First-principles data

compound & symmetry & method & result \\
\hline
Hf$_2$ZrSSe$_5$ & Cm & PET-OMAD-S+D3(BJ) (machine-learned potential) & shear modulus (Hill average) 32.40 GPa; Young's modulus (Hill average) 77.95 GPa; highest zone-centre vibration of the computed cell 298.9 cm⁻¹; energy of mixing from Zr3SSe5 and Hf3SSe5 in the P31m structure 0.668 meV/atom; Poisson's ratio (Hill average) 0.203 \\
Cs$_2$ThPbS$_4$ & P2/m & DFT (PBEsol) & shear modulus (Hill average) 20.87 GPa; Young's modulus (Hill average) 53.23 GPa; highest zone-centre vibration of the computed cell 281.6 cm⁻¹; Poisson's ratio (Hill average) 0.276; longitudinal speed of sound in a polycrystal 3.475 km/s; transverse speed of sound in a polycrystal 1.934 km/s \\
TaTiSi & P-62m & PET-OMat-S (machine-learned potential) & shear modulus (Hill average) 95.79 GPa; Young's modulus (Hill average) 242.5 GPa; elastic constant C11 305.0 GPa; elastic constant C12 95.21 GPa; elastic constant C13 130.0 GPa; elastic constant C33 237.1 GPa \\
NbMoGe4 & C2/m & SevenNet-0 (machine-learned potential) & shear modulus (Hill average) 42.10 GPa; Young's modulus (Hill average) 115.4 GPa; Poisson's ratio (Hill average) 0.370; longitudinal speed of sound in a polycrystal 5.007 km/s; transverse speed of sound in a polycrystal 2.273 km/s; elastic Debye temperature 301.0 K \\
Ca6Ni3PdRh2 & Immm & PET-OMat-S (machine-learned potential) & shear modulus (Hill average) 14.85 GPa; Young's modulus (Hill average) 41.01 GPa; highest zone-centre vibration of the computed cell 225.0 cm⁻¹; energy of mixing from Ca2NiPd and Ca2NiRh in the Fm-3m structure 1.408 meV/atom; Poisson's ratio (Hill average) 0.381; longitudinal speed of sound in a polycrystal 3.946 km/s \\
Lu$_2$YBiO$_6$ & R3 & MACE-MPA-0+D3(BJ) (machine-learned potential) & shear modulus (Hill average) 61.30 GPa; Young's modulus (Hill average) 160.5 GPa; elastic constant C11 248.8 GPa; elastic constant C12 130.0 GPa; elastic constant C13 91.63 GPa; elastic constant C33 172.5 GPa \\
Ti$_3$TaSi$_2$ & Cmmm & SevenNet-l3i5 (machine-learned potential) & shear modulus (Hill average) 37.48 GPa; Young's modulus (Hill average) 103.2 GPa; Poisson's ratio (Hill average) 0.377; longitudinal speed of sound in a polycrystal 5.306 km/s; transverse speed of sound in a polycrystal 2.356 km/s; elastic Debye temperature 316.8 K \\
Hg$_2$Zn$_4$SeTe$_5$ & P3m1 & DFT (PBEsol) & shear modulus (Hill average) 19.28 GPa; Young's modulus (Hill average) 50.99 GPa; elastic constant C11 73.60 GPa; elastic constant C12 37.28 GPa; elastic constant C13 29.29 GPa; elastic constant C33 93.53 GPa \\
In$_2$SeMoO$_8$ & Cmmm & DFT (PBEsol) & shear modulus (Hill average) 71.64 GPa; Young's modulus (Hill average) 186.6 GPa; Poisson's ratio (Hill average) 0.302; longitudinal speed of sound in a polycrystal 6.433 km/s; transverse speed of sound in a polycrystal 3.424 km/s; elastic Debye temperature 496.7 K \\
TiRhPtIn & I-4m2 & PET-OMat-S (machine-learned potential) & shear modulus (Hill average) 63.96 GPa; Young's modulus (Hill average) 170.4 GPa; elastic constant C11 209.4 GPa; elastic constant C12 146.0 GPa; elastic constant C13 137.7 GPa; elastic constant C33 267.2 GPa \\
PtAg3 & C2/m & MACE-MPA-0 (machine-learned potential) & shear modulus (Hill average) 37.43 GPa; Young's modulus (Hill average) 101.2 GPa; Poisson's ratio (Hill average) 0.352; longitudinal speed of sound in a polycrystal 3.613 km/s; transverse speed of sound in a polycrystal 1.727 km/s; elastic Debye temperature 224.2 K \\
HfHgCu4 & F-43m & MACE-MPA-0 (machine-learned potential) & shear modulus (Hill average) 55.24 GPa; Young's modulus (Hill average) 145.3 GPa; elastic constant C11 190.3 GPa; elastic constant C12 100.9 GPa; elastic constant C44 63.62 GPa; Poisson's ratio (Hill average) 0.315 \\